Computed values

## D1a Cu4Ti, under biaxial strain of +4.5% in the (001) plane
mBEEF results
calculated band gap: 0.00 eV

## Ta2MoCoIr2Si3 (Amm2)
GGA-PBEsol results
energy of formation: -0.67 eV per atom